Ca$_4$(CN$_2$)N$_2$ (space group Pnma, No. 62), point defect V$_\text{N}$, direct coordinates 0.5 0.25 0.62, Wyckoff symbol 4c by r2SCAN with HSE06 band edges (remark: further charges may be stable) -> unpaired electron count at charge +2 1, unpaired electron count at charge +1 0.00
4H-SiC (space group P6$_3$mc, No. 186), point defect V$_\text{Si}$, 2a position with (x, y, z) = (0, 0, 0) by r2SCAN with HSE06 band edges -> unpaired electron count at charge +2 0.00, unpaired electron count at charge +1 1, unpaired electron count at charge 0 0.00, unpaired electron count at charge -1 3, unpaired electron count at charge -2 2, unpaired electron count at charge -3 1
Sr$_3$B$_2$S$_6$ (space group C2/c, No. 15), point defect Mn$_\text{Sr}$, frac. coords [0.16, 0.49, 0.59], Wyckoff symbol 8f by r2SCAN with HSE06 band edges -> unpaired electron count at charge +1 4, unpaired electron count at charge 0 5, unpaired electron count at charge -1 4, unpaired electron count at charge -2 3
Mg$_3$Se$_2$S (space group Cc, No. 9), point defect Al$_\text{Mg}$, 4a position with (x, y, z) = (0.0, 0.24, 0.51) by r2SCAN+rVV10 with HSE06 band edges (remark: further charges may be stable) -> unpaired electron count at charge +1 0.00, unpaired electron count at charge 0 1
Al$_7$BN$_8$ (space group Cm, No. 8), point defect Ta$_\text{Al}$, on the 4b lattice site at 0.34, 0.24, 0.17 by r2SCAN with HSE06 band edges -> unpaired electron count at charge +2 0.00, unpaired electron count at charge +1 1, unpaired electron count at charge 0 0.00, unpaired electron count at charge -1 1
SrSiN2 (space group P21/c), La on Sr's site by r2SCAN with HSE06 band edges (remark: further charges may be stable) -> unpaired electron count at charge +1 0.00, unpaired electron count at charge 0 1
CdIn$_4$P$_4$Se (space group R3m, No. 160), vanadium dopant on an In site, 3a position with (x, y, z) = (0, 0, 0.8) by r2SCAN+rVV10 with HSE06 band edges -> unpaired electron count at charge +1 1, unpaired electron count at charge 0 2
TlDySe2 (space group R-3m), F on Se's site by r2SCAN+rVV10 with HSE06 band edges -> unpaired electron count at charge +1 0.00, unpaired electron count at charge 0 1, unpaired electron count at charge -1 0.00
WO(P2O7) (space group C2/m), Sb on W's site by r2SCAN+rVV10 with HSE06 band edges -> unpaired electron count at charge 0 1, unpaired electron count at charge -1 0.00
YF$_3$ (space group P6$_3$/m, No. 176), point defect Zr$_\text{Y}$ by r2SCAN with HSE06 band edges -> unpaired electron count at charge +1 0.00, unpaired electron count at charge 0 1, unpaired electron count at charge -1 2, unpaired electron count at charge -2 1, unpaired electron count at charge -3 2
Li$_3$AlN$_2$ (space group Ia-3, No. 206), point defect V$_\text{N}$, 8a position with (x, y, z) = (0, 0, 0) by r2SCAN with HSE06 band edges -> unpaired electron count at charge +3 0.00, unpaired electron count at charge +2 1, unpaired electron count at charge +1 0.00, unpaired electron count at charge 0 1
ordered Mg$_{0.8}$Cd$_{0.2}$S (space group I-4m2, No. 119), point defect Li$_\text{Cd}$ by r2SCAN with HSE06 band edges -> unpaired electron count at charge +1 0.00, unpaired electron count at charge 0 1, unpaired electron count at charge -1 0.00
ordered In$_{0.75}$Al$_{0.25}$Sb (space group P-43m, No. 215), point defect Sb$_\text{i}$ by r2SCAN+rVV10 with HSE06 band edges -> unpaired electron count at charge +1 0.00, unpaired electron count at charge 0 1, unpaired electron count at charge -1 0.00
triclinic CaGe$_2$O$_5$, point defect Ca$_\text{Ge}$, 1a position with (x, y, z) = (0, 0, 0) by r2SCAN with HSE06 band edges -> unpaired electron count at charge -1 1, unpaired electron count at charge -2 0.00
K3NaTh2O6 (space group C2/c), Ba on K's site, site 8f at 0.23 0.08 0.5 by r2SCAN with HSE06 band edges (remark: further charges may be stable) -> unpaired electron count at charge +1 0.00, unpaired electron count at charge 0 1
ordered Sc$_{0.125}$Al$_{0.875}$N (space group Cm, No. 8), point defect V$_\text{N}$, 2a position with (x, y, z) = (0.76, 0, 0.65) by r2SCAN with HSE06 band edges (remark: further charges may be stable) -> unpaired electron count at charge +3 0.00, unpaired electron count at charge +2 1, unpaired electron count at charge +1 0.00, unpaired electron count at charge 0 1, unpaired electron count at charge -1 2, unpaired electron count at charge -2 1